Task: estimate the SCAN result for Mo3AsP2 (space group #155) (remark: doubtful: it includes the strain energy of another functional's geometry).
Answer: mixing energy relative to MoP and MoAs in the P-6m2 structure 15.35 meV/atom